compound, symmetry, system, functional, remark, result
monoclinic HfO2, P21/c, "Sc on Hf's site next to interstitial H, net spin 1 μB at charge -1 and 0 μB at charge -2", DFT-HSE06, "one charge is never the lowest (negative U); the pair isn't bound at some charges; one vibration describes it poorly; the host also self-traps holes; from an extrapolated curve; such barriers missed their lab check, and real ones can be far lower", Marcus barrier for valence-band hole capture by the -2 charge state 0.03 eV
Si, -, "Cl_{Si} defect, total magnetic moment 0 μB for q = +1 and 1 μB for q = 0", DFT-r2SCAN, "the spin is unsure; may be a broken-symmetry spin state; such barriers missed their lab check, and real ones can be far lower", Marcus barrier for valence-band hole capture by the 0 charge state 0.34 eV